Within r2SCAN meta-GGA, polar orthorhombic (Pca21) HfO₂ with Al on 6.25% of the cation sites and compensating vacancies on 1.56% of the O sites, with the dopants filling adjacent cation planes in turn, normal to the polar phase's b axis (stress-free, Hf30Al2O63 cell) (remark: not checked against measurements) is found to have a polycrystalline bulk modulus in the Hill approximation of 191 GPa and a shear modulus G (VRH) of 98 GPa. Within LAK on r²SCAN geometries, a Ga atom (neighbours O at 1.82, 1.85 and 1.86 Å; H at 1.60 Å; nearest metal Ga at 3.05 Å; 1.6 Å from the defect) at interstitial H (charge -1; as H on metal; nearest metals Ga at 1.6 Å, In at 1.9 Å, Ga at 2.7 Å, In at 2.9 Å and Ga at 3.0 Å) in non-crystalline In-Ga oxide of metal composition In:Ga = 1:1 (remark: such values missed their lab check; a learned potential made the glass; usually not the lowest form at this charge) is found to have a ⁷¹Ga quadrupolar coupling constant C_Q of 16.4 MHz and a quadrupolar asymmetry parameter η_Q of 0.21. Within GGA-PBEsol, TiO₂ in the rutile structure ((001) film strained 25% of the way to the lattice of MoO2, space group I212121, the ideal rutile cell's axes a ≤ b, single domain at 0 K and fixed strain) (remark: the same calculation in r2SCAN+rVV10 missed its lab check; its symmetry isn't settled; undoped rutile TiO2 comes out much too soft) is found to have an average static permittivity ⟨ε_s⟩ of 256, a static ε_r perpendicular to the film surface of 443, a static k-value in the a direction of 163, a static dielectric tensor component ε_bb of 163 and a static permittivity parallel to the c axis of 443. A Ta-for-Mo substitution in 2H-moly disulfide (P6₃/mmc) (2H polytype, at the measured lattice, charge -1, atom: Mo with 6 S at 2.40 to 2.41 Å, 3.2 Å from the defect) was studied in r2SCAN meta-GGA, where its ground-state Bader charge of Mo equals 1.22 e and its shift in the QTAIM atomic charge of Mo from its value in the defect-free crystal equals -0.02 e. A Zn atom (neighbours O at 1.87, 1.91, 1.99 and 2.15 Å; nearest metal Ga at 3.10 Å; 1.85 Å from the defect) at an O vacancy (charge +2; the missing O was bonded to 1 In, 1 Ga and 2 Zn; nearest metals Zn at 1.9 Å, Ga at 2.0 Å, In at 2.0 Å, Zn at 2.7 Å and Zn at 3.7 Å) in amorphous InGaZnO_x (In/Ga/Zn molar ratio 2/1/1) was studied in r2SCAN meta-GGA (remark: such values missed their lab check; a learned potential made the glass; includes a lasting rearrangement of the glass; the sign means little, as η is near 1), where its nuclear quadrupole coupling constant C_Q of ⁶⁷Zn equals -23.9 MHz and its quadrupolar asymmetry parameter η_Q equals 0.89. Within PBE0-D3(BJ)//ωB97X-D3(BJ), the HNO⁻ + H dissociation channel of electron attachment to an isolated H₂NO molecule (remark: not checked against measurements) is found to have a thermochemical threshold at 0 K of 2.42 eV. Within GGA-PBEsol, the B step (close-packed, with a triangular microfacet) on the N-ended (111) surface of TiN (Fm-3m) (unreconstructed, one layer high, from the vicinal (221) surface with terraces 8.6 Å wide, lowest-energy edge termination in PBEsol at midway chemical potentials, whose least coordinated atom is N with 3 neighbours, with 0.67 fewer N atoms per period than the crystal and its terraces would have) (remark: such dipoles came out smaller than the few measured ones) is found to have a step-induced dipole moment μ per edge repeat (μ > 0 lowers the work function) of 1.524 D. Within ωB97M-V/SMD//B3LYP-D4, the fourth transition state in the aqueous cleavage of the Si-N bond of Si(NH2)3-NH2 (a cluster model of silicon nitride) by HF with H3PO4 (3 further explicit waters, etchant at 1 mol/L, its parts already together, associative path; at this point: Si-N breaks) is found to have a Si-N Wiberg bond order (bond to the leaving group) of 0.09, an intrinsic atomic orbital partial charge on the central silicon atom of 1.84 e and a q_IAO(leaving N) of -0.85 e. Within r2SCAN meta-GGA, an O atom (of a hydroxyl; neighbours Ga at 1.89 Å (which has 5 O), In at 2.08 Å (5 O); H at 1.013 Å; 1.01 Å from the defect) at interstitial H (charge +1; as a hydroxyl; nearest metals Ga at 2.5 Å, In at 2.6 Å, In at 2.7 Å, In at 2.9 Å and Ga at 2.9 Å) in am-InGaZnO₄ (remark: not checked against measurements; a learned potential made the glass; includes a lasting rearrangement of the glass; without the cell's charged background, about 0.2 eV higher per unit of positive charge; with the core hole its sign may differ) is found to have an O 1s binding energy shift in the initial-state approximation, relative to the O mean in the pristine film of 0.41 eV and an initial-state O 1s core-level binding energy shift relative to the same atom in the defect-free structure of 0.91 eV. The reaction O-H* + Hf(OtBu)4 → O-Hf(OtBu)3* + tBuOH (Hf(OtBu)4 = tetrakis(tert-butoxo)hafnium) on OH-covered Cu₂O(100) (5.6 bridging OH per nm²), a model for native Cu oxide (1.43 nm² cell) was studied in r²SCAN+rVV10 (remark: this method missed its lab check on barriers; crowded by its periodic images), where its transition-state energy relative to the separated reactants equals -1.09 eV. Within HSE06 hybrid DFT, an interstitial Mo atom in B-ditantalum pentoxide (with the pure elements as reservoirs) (remark: a lower state may be missing; a hybrid suits this metal reservoir poorly; not checked against measurements) is found to have an E_form (E_F at midgap) of -1.63 eV, a preferred defect charge q with the electron chemical potential at mid-gap of 4 e, a formation energy E_f of the defect with charge +5 for a Fermi level at the top of the valence band of -13.40 eV, a formation energy E_f of the defect with charge +4 for a Fermi level at the top of the valence band of -11.15 eV, a formation energy E_f of the defect with charge +3 for a Fermi level at the top of the valence band of -8.48 eV and a formation energy E_f of the defect with charge +2 for a Fermi level at the top of the valence band of -5.03 eV. Within LAK + defect scattering theory, off-center N on Si's site in TiSi (Pnma) (remark: not checked against measurements; only the initial slope, as a whole at.% may add far less) is found to have a Tr(Δρ_0)/(3c) (c → 0) of 46.5 μΩ cm per at.%.